Simulation summary

| Crystal | Symmetry | Case | Theory | Result |
|---|---|---|---|---|
| orthorhombic As2 Ba2 Ni1 | Cmce, No. 64 | - | r²SCAN | theoretical density 5.39 g cm⁻³; signed distance to the hull of all other phases (positive above) 105 meV/atom; E_coh per atom 3.86 eV per atom |
| tetragonal Mg1 N2 Sn1 | I-42d, No. 122 | - | r²SCAN | theoretical density 5.09 g cm⁻³; E_coh per atom 4.12 eV per atom |
| trigonal Sb1 Se2 | P-3m1, No. 164 | non-spin-polarized | r2SCAN+rVV10 | theoretical density 5.83 g cm⁻³; E_coh per atom 2.92 eV per atom; DOS at the Fermi level 0.523 per eV per atom |
| Cu5FeRh6O13 | P-6m2 | - | r2SCAN+U | theoretical density 6.84 g cm⁻³; signed distance to the hull of all other phases (positive above) 18 meV/atom |
| orthorhombic Ag1 Pt3 Ti2 | Pbcm, No. 57 | - | r²SCAN | theoretical density 13.82 g cm⁻³; signed distance to the hull of all other phases (positive above) 52 meV/atom; E_coh per atom 5.68 eV per atom; DOS at the Fermi level 0.49 per eV per atom |
| Y5C | C2/m | - | r²SCAN | theoretical density 4.36 g cm⁻³; signed distance to the hull of all other phases (positive above) 30 meV/atom; E_coh per atom 4.88 eV per atom; DOS at the Fermi level 0.68 per eV per atom |
| SnSi | F-43m | no spin | r²SCAN | theoretical density 4.48 g cm⁻³; E_coh per atom 3.81 eV per atom |
| MnVSe3F | R-3m | - | r2SCAN+rVV10 | theoretical density 5.35 g cm⁻³; signed distance to the hull of all other phases (positive above) 74 meV/atom; E_coh per atom 4.18 eV per atom; DOS at the Fermi level 0.26 per eV per atom |